## non-crystalline InGaZnO$_{4}$, H atom (neighbours Zn at 1.63 Å (which has 3 O), In at 2.09 Å (5 O), In at 2.44 Å (5 O); nearest O at 2.63 and 2.75 Å) at an O vacancy holding one H (charge +1; as H on metal; the missing O was bonded to 3 In and 1 Zn; nearest metals Zn at 1.8 Å, In at 2.2 Å, In at 2.3 Å, In at 2.5 Å and Zn at 3.0 Å)
LAK on r2SCAN geometries results
remark: such values missed their lab check, which had only other elements; a learned potential made the glass
²H C_Q: 0.054 MHz
quadrupolar asymmetry: 0.43

## otherwise clean Si(001)-2×1, reaction CH2* → CH* + H* (decomposition of an adsorbed fragment; the group's H moves to a surface Si atom that is bonded to its site) bridging neighbouring atoms of two dimers in one row (Si and Si), 2.36 nm² cell
rev-vdW-DF2//r2SCAN+rVV10 results
remark: not checked against measurements; a state with two lone dangling bonds may have a lower, spin-polarized form
energy change of the reaction: 0.65 eV

## one Ti atom on a substrate-free InSe single layer with an isolated Se vacancy in the uppermost Se plane
rev-vdW-DF2 on r2SCAN+rVV10 geometries results
remark: not checked against measurements; leaving the opening costs more; a lower state that displaces an atom of the sheet isn't counted
barrier to cross the sheet from its most stable binding site: 1.64 eV

## MgAlSi (Pnma)
LAK results
remark: not checked against measurements
ρ₀λ product along a (constant mean free path approximation): 42.3 ×10⁻¹⁶ Ω m²
ρλ along the b axis at constant λ: 10.2 ×10⁻¹⁶ Ω m²
ρλ along the c axis at constant λ: 13.4 ×10⁻¹⁶ Ω m²
ρλ averaged over directions at constant λ: 15.2 ×10⁻¹⁶ Ω m²

## clean ruthenium (0001) surface, bis(ethylcyclopentadienyl)ruthenium adsorbed on a full inhibitor layer of butylphosphonic acid (bound by BuPO3H2 → PC4H10O3* + ½ H2; 5.7 per nm²), less one molecule per cell,, 1.57 nm² periodic slab, gas held at 10 Pa
transition-state theory on optB88-vdW//r2SCAN+rVV10 results
remark: not checked against measurements; the reference layer relaxed to a lower form; with estimated vibrations
log₁₀ of the equilibrium fractional surface coverage of the undissociated molecule at 250 °C, reactions excluded: -6.0

## zinc- and silicon-codoped wurtzite AlN, with 25% and 25% of cation sites occupied, respectively, stress-free, Al$_{24}$Zn$_{12}$Si$_{12}$N$_{48}$ SQS supercell, one configuration
HSE06 results
remark: the same calculation in r2SCAN+rVV10 missed its lab check
ε$_{∞}$ perpendicular to c: 4.46
electronic contribution-only relative permittivity ε$_{∞}$,33, 3 ∥ c: 4.61

## a-InGaZnO (In:Ga:Zn = 1:2:1), Ga atom (bonded to 4 O; 3.97 Å from the defect) at interstitial H (charge +1; as a hydroxyl; nearest metals In at 2.7 Å, Ga at 2.9 Å, In at 2.9 Å, Ga at 3.2 Å and Ga at 3.3 Å)
r²SCAN results
remark: not checked against measurements; a learned potential made the glass; includes a lasting rearrangement of the glass; without the cell's charged background, about 0.2 eV higher per unit of positive charge; with the core hole its sign may differ
initial-state Ga 1s core-level shift (CLS) from the mean Ga binding energy in the defect-free film: -0.13 eV
initial-state ΔBE(Ga 1s) vs. the same atom without the defect: 0.00 eV

## two-atom system of uncharged I and Ta in free space, unrestricted formalism, lowest electronic state obtained
scalar-relativistic Hartree-Fock results
remark: unlike r2SCAN's
N$_{α}$ − N$_{β}$ at R = 2 Å: 4

## reaction of the OH⁻ anion with Ti(OH)$_{2}$F–OTi(OH)$_{3}$ (model compound for TiO$_{2}$) that cleaves the Ti–O linkage in water, extra explicit H2O: 3, etchant: 1 mol/L, reaction type: hydrolysis
r2SCAN-D4/SMD//B3LYP-D4 results
remark: this method missed its lab check; the change with temperature is unreliable; the metal has fewer neighbors than in many solids, so may react far more easily than its film; the metal may hold too few waters; ωB97M-V's barriers on metals are below measured ones; forms with a further bridge, which can be much lower, were left out
decadic logarithm of the Eyring–Polanyi rate per bond in s⁻¹ at 80 °C with etchant at 1 mol dm⁻³: 6.4

## nitrogen on the oxygen site with added hydrogen near the interface of a-Al$_{2}$O$_{3}$ on a-InGaZnO$_{4}$, z = 2.7 Å into amorphous InGaZnO$_{4}$, with z = 0 at interface 2
r²SCAN results
remark: one site in one model; includes a wider rearrangement of the stack; not checked against measurements
hydrogen binding energy with respect to interstitial H 4.7 Å into amorphous InGaZnO$_{4}$ (positive = bound), Fermi level at the conduction-band minimum of amorphous InGaZnO$_{4}$: 0.12 eV

## AlB2-type BaGa2 (P6/mmm), r2SCAN structure
HSE06 results
average carrier speed at the Fermi level: 5.31 ×10⁵ m/s

## reaction TiH(N(CH3)2)2Cl* + H* → Ti(N(CH3)2)2Cl* + H2* on Al-terminated γ-TiAl(110)
harmonic transition-state theory on rev-vdW-DF2 results
remark: this method missed its lab check on barriers; the saddle is only one stage's, and another may be higher; DFT didn't follow the whole path
log10(k$_{f}$/s⁻¹) at 200 °C, per site at unit coverages: -2.4
log10(k$_{f}$/s⁻¹) at 300 °C, per site at unit coverages: 0.2
log10(k$_{f}$/s⁻¹) at 400 °C, per site at unit coverages: 2.0
lg(k$_{rev}$/s⁻¹) at 300 °C, site-normalised, unit coverages: 5.3

## oxygen vacancy in amorphous In–Ga–Zn–O (In:Ga:Zn = 2:3:1), E$_{F}$ = E$_{CBM}$, μ = ½E(O$_{2}$)
HSE06 (relaxed in HSE06) results
remark: a learned potential made the glass; not checked against measurements; some of its traps are shallow in r2SCAN, and may ionise in a larger cell
site-to-site variation (standard deviation) of ΔH$_{f}$ for the defect with charge 0: 0.47 eV

## cubic diamond (C), H$_{\mathrm{i}}$, spin state with total moment 0 μB for defect charge +1 and 1 μB for defect charge 0
HSE06 results
ΔQ in the one-dimensional configuration coordinate diagram (+1/0): 1.04 amu^½ Å
maximum atomic displacement between charge states +1 and 0: 0.56 Å

## BaTiO$_{3}$ (P4mm), tetragonal perovskite structure, in shear on (010) along [100], other stresses relaxed
r²SCAN results
remark: in r2SCAN the structure is unstable, or nearly so, even before it's strained
true shear stress τ at γ = 21%: 25.3 GPa
true shear stress τ at γ = 22.8%: 25.8 GPa

## gaseous PbH2, name: lead dihydride
ωB97X-D3(BJ) results
vibrational zero-point energy: 0.254 eV

## reaction of the HF$_{2}$⁻ anion with Si(OH)$_{2}$F–OSi(OH)$_{3}$ (model compound for SiO$_{2}$) that cleaves the Si–O linkage in water, extra explicit waters: 3, etchant: 1 M, mechanism: associative
LC-ωPBE-D3(BJ)/SMD//B3LYP-D4 results
remark: this method missed its lab check
complexation free energy at 25 °C (reactant complex minus separated reactants): -3.0 kJ mol⁻¹
free energy of TS1 (Si–F formation with H transfer) relative to the isolated reactants at 25 °C: 22.8 kJ mol⁻¹
Gibbs free energy at 25 °C of adduct intermediate Int1 referenced to the infinitely separated reactants: 2.8 kJ mol⁻¹
Gibbs free energy of the second intermediate (adduct) relative to the separated reactants at 25 °C: 28.7 kJ mol⁻¹
G(TS3, Si-O breaking) − ΣG(isolated reactants) at 25 °C: 42.6 kJ mol⁻¹
relative Gibbs energy of the post-reaction complex (25 °C, separated reactants as zero): -3.9 kJ mol⁻¹

## anatase (TiO$_{2}$), Ge$_{\mathrm{Ti}}$, Δμ$_{i}$ = 0 for all elements, relative to the elemental phases
r2SCAN with HSE06 band edges results
remark: not checked against measurements
defect formation enthalpy with the Fermi energy at midgap: 4.88 eV
q minimizing the formation energy E$_{f}$(q) at E$_{F}$ = E$_{g}$/2 above the VBM: 0.00 e

## F-terminated bixbyite In$_{2}$O$_{3}$(111) (3.4 F nm⁻²), reaction In(CH3)* + 2 F* → In vacancy + InF2(CH3)(g) at a top In atom (originally bonded to 3 O and 3 F), 1.78 nm² surface cell
HSE06-D3(BJ)//r2SCAN+rVV10 results
remark: not checked against measurements; a state may be metastable
energy cost of releasing the etch product from the surface into the gas phase: 4.61 eV

## a C vacancy near the interface of SiO2 on 4H-SiC(11-20), 3.8 Å into the 4H-SiC from interface 1, at a site bonded to 4 Si
HSE06 results
remark: one site in one model; a metastable level; this method missed its lab check
ε(-1/-2) − E$_{VBM}$, a-SiO$_{2}$: 5.22 eV
CTL (-1/-2) depth below the a-SiO$_{2}$ CBM: 2.25 eV

## V_O+2H complex in a-InGaZnO (In:Ga:Zn = 5:1:3), E$_{F}$ = E$_{C}$, with ½O$_{2}$ and ½H$_{2}$ as reference states
HSE06 (relaxed in HSE06) results
remark: a learned potential made the glass; not checked against measurements
site-to-site variation (standard deviation) of ΔH$_{f}$ for the defect with charge +2: 0.34 eV
site-to-site variation (standard deviation) of ΔH$_{f}$ for the defect with charge 0: 0.59 eV

## (21$\bar{3}$0) 180° domain wall in wurtzite ZnO, stepped IDB* (a kink each 2½ cells), propagating through movement of those kinks, under +5% c-plane biaxial strain
r2SCAN+rVV10 results
remark: not checked against measurements; small changes of the gap are unreliable
calculated band gap (of a single domain, on the supercell's k-mesh): 1.25 eV
calculated band gap (with the walls, on the supercell's k-mesh): 1.25 eV
valence-band offset relative to a single domain: 0.01 eV
CBM relative to the single-domain CBM: 0.00 eV

## splitting of surface-bound Ta(NH$_{2}$)(HI)I$_{3}$ into surface-bound Ta(NH$_{2}$)I$_{3}$ and HI on the nitrogen-terminated (10$\bar{1}$1) face of the epsilon phase of TaN
harmonic transition-state theory on optB88-vdW//rev-vdW-DF2 results
remark: the same calculation in rev-vdW-DF2 missed its lab check on barriers; further bonds break past the saddle
log₁₀ of the forward rate constant k$_{f}$ (s⁻¹) at 200 °C: 10.5
log₁₀ of the forward rate constant k$_{f}$ (s⁻¹) at 300 °C: 10.8
log₁₀ of the forward rate constant k$_{f}$ (s⁻¹) at 400 °C: 11.1
lg(k$_{rev}$/s⁻¹) at 300 °C, site-normalised, unit coverages: 0.8

## bulk CoCl2 (R-3m), etch reaction CoCl2(s) + 2 H(Me2amd)(g) → Co(Me2amd)2(g) + 2 HCl(g) (Me2amd = N,N'-dimethylacetamidinate)
HSE06-D3(BJ)//r2SCAN+rVV10 results
remark: only r2SCAN+rVV10 has a lab check's verdict; another spin state is close in energy
overall energy of reaction per atom etched: 3.30 eV